Computed values

crystal  symmetry  case  lab value  method  remark  result
RaCuB2O5  C2  Al substituting for Cu, 12.5% Al  -  HSE  doubtful: the k-mesh, or the interpolation on it, may be too coarse  calculated gap between filled and empty levels 0.033 eV
ordered In₀.₅Al₀.₅As₀.₅Sb₀.₅  Pmn2₁  (110) face, 7.5 Å thick film  -  optB86b-vdW  -  calculated smallest direct gap 1.158 eV
Y3CuAg2  P4/mmm  -  -  GGA-PBEsol  -  calculated band gap 0.00 eV
SrLaAgIn  F4̄3m  (110) face, 11.0 Å thick film  -  HSE  doubtful: it includes the strain energy of another functional's geometry  surface energy 0.63 J/m²
CuInTe2  I-42d  Sb substituting for Te, 1 in 16  undoped CuInTe2 (chalcopyrite, I-42d): band gap = 0.95 eV (298 K)  HSE  -  calculated widest gap near the Fermi level 0.800 eV; calculated gap between filled and empty levels 0.000 eV
ordered PbS₀.₆Se₀.₄  I4/mmm  (110) face, 9.0 Å thick film  -  r²SCAN  -  ionization potential 4.58 eV
HfNi₆Sn  P4/mmm  neutral hafnium vacancy defect, 32-atom simulation cell  -  GGA-PBEsol  -  density of states within about 0.4 eV of the Fermi level 1.015 states/eV per atom; spin polarisation near the Fermi level -4.28 %; net spin moment of the cell 0.723 μB; largest spin moment on one atom 0.048 μB
YScInN3  P4/nmm  (100) surface, 6.6 Å film  -  r²SCAN  -  calculated smallest direct gap 0.907 eV
NO₃Br  P2₁2₁2₁  -  -  HSE06+D3  -  calculated widest gap near the Fermi level 3.904 eV; calculated gap between filled and empty levels 3.904 eV
LaAgAsF  -  slab model of the (100) surface, slab thickness of about 8 Å, surface indexed in the ordered cell  -  GGA-PBEsol  -  lattice constant a 4.090 Å; lattice constant b 8.838 Å; mean distance to the nearest neighbour 2.497 Å; height between the outermost atoms 7.749 Å
Cs₂PtCl₂Br₂  Pmm2  tellurium replacing bromine, 1 out of 8  -  WC  -  calculated widest gap near the Fermi level 1.042 eV; calculated gap between filled and empty levels 0.149 eV
AgInSe2  R-3m  Ni substituting for Ag, 1 in 7  -  HSE  doubtful: it includes the strain energy of another functional's geometry  substitution energy -0.46 eV
SrAg₂InGa  Imm2  (010) face, 8.9 Å thick film  -  vdW-DF-C09  -  calculated band gap 0.00 eV
Sc₃Cu  Immm  (010) face, 9.5 Å thick film  -  HSE  -  density of states within about 0.2 eV of the Fermi level 1.111 states/eV per atom
Hf₃UN₄  Pm3̄m  -  -  GGA-PBEsol  -  density of states within about 0.4 eV of the Fermi level 0.543 states/eV per atom; shear modulus (Hill average) 167.9 GPa; Young's modulus (Hill average) 418.9 GPa; highest zone-centre vibration of the computed cell 509.1 cm⁻¹; energy of mixing from UN and HfN in the Fm-3m structure -15.07 meV/atom; Poisson's ratio (Hill average) 0.247
Y₂Nb₂C₃  C2/m  -  -  r²SCAN  -  lattice constant a 11.72 Å; lattice constant b 3.406 Å; lattice constant c 5.796 Å; density 6.039 g/cm³; mean distance to the nearest neighbour 2.249 Å; β of the conventional cell 108.3 °
AgAl3  Pmmn  (010) surface, 8.0 Å film  -  WC  doubtful  density of states within about 0.2 eV of the Fermi level 0.345 states/eV per atom
ordered Zr₀.₅Ti₀.₅O₂  I4₁md  neutral oxygen vacancy defect (next to 2 Ti and 1 Zr), 36-atom simulation cell  -  r2SCAN-L  -  net spin moment of the cell 2 μB; largest spin moment on one atom 0.425 μB
Rb2Te5  C2/m  (110) surface, 6.7 Å film  -  r²SCAN  -  ionization potential 3.98 eV
TaMoSi2C4  P3m1  -  -  GGA-PBEsol  -  lattice constant a 3.134 Å; lattice constant c 11.01 Å
Y₂GaTe  Cmcm  (001) face, 4.1 Å thick film  -  GGA-PBEsol  -  calculated band gap 0.00 eV
beta-GaSe  P63/mmc  V substituting for Ga, 1 in 16  -  r2SCAN+D3(BJ)  -  substitution energy 1.02 eV
Cu3NiO4  Fmmm  -  -  r2SCAN+rVV10  -  volume 10.4 Å³ per atom
La2Cr2CSi2  I4/mmm  -  -  SevenNet-0 (machine-learned potential)  -  bulk modulus 55 GPa
ordered Cd₀.₄Zn₀.₆S₀.₂Te₀.₈  R3m  (112̄0) face, 4.3 Å thick film  -  HISS  doubtful: it includes the strain energy of another functional's geometry  surface energy 0.16 J/m²
ZnWO4  P2/c  Au substituting for Zn, 1 in 4  -  GGA-PBEsol  doubtful  net spin moment of the cell 0.168 μB; largest spin moment on one atom 0.074 μB
CuInSTe  Cc  (010) face, 4.1 Å thick film  -  WC  -  calculated band gap 1.53 eV
Mg2YCu2Ge2  R-3m  (11-20) surface, 6.3 Å film  -  r²SCAN  doubtful: the cells may differ in a second way, such as a distortion that only some of them made, so their differences needn't come from the stated change  work function 4.23 eV
MgLa₂N₂  I4/mmm  -  -  rMS-RPBEl  -  density of states within about 0.4 eV of the Fermi level 0.353 states/eV per atom
NbMo₂Se₆  Cm  ultrathin sheet, 1 monolayer  -  HSEsol  -  work function 5.66 eV
Sc5CuZn4  P4/mmm  (110) surface, 9.3 Å film  -  PET-MAD-S 1.6 (machine-learned potential)  -  surface energy 1.47 J/m²
MgAu₈Ga₂  C2/m  -  -  MS0  -  density of states within about 0.4 eV of the Fermi level 0.250 states/eV per atom